Computed values

r2SCAN gives a carbon substitutional on aluminum in α-aluminium oxide [R-3c] (charge +3, C1 but nearly C3 symmetry, local vibrational mode: the 2nd highest of 3) a fraction of the mode's kinetic energy localized on the defect's C atom of 0.75, a proportion of the vibrational mode's kinetic energy carried by an O neighbour 1.30 Å away from the C of the defect (greatest share of 3 such neighbours) of 0.14, a fraction of the mode's kinetic energy on an O atom 1.30 Å from the defect's C (2nd largest fraction among 3 such atoms) of 0.06, a proportion of the vibrational mode's kinetic energy carried by an O neighbour 1.30 Å away from the C of the defect (3rd greatest share of 3 such neighbours) of 0.03 and an angle of the mode eigenvector to the crystallographic c axis at the defect's carbon atom of 88 °.

r2SCAN gives interstitial H next to interstitial O in bixbyite In2O3 [Ia-3] (charge -1, C3 symmetry, local vibrational mode: the 3rd highest of 5, 2-fold degenerate) a mode localization by kinetic energy fraction on the more strongly participating of 2 O neighbors 2.43 Å from the defect's O of 0.24, a mode KE fraction on an O neighbour at 2.43 Å from the defect O (lower value of 2 such neighbours) of 0.24, a modal KE fraction (O neighbor, 2.42 Å from defect O) of 0.22, a fraction of the mode's kinetic energy localized on the defect's O atom of 0.13 and a fraction of the mode's kinetic energy localized on the defect's H atom of 0.02.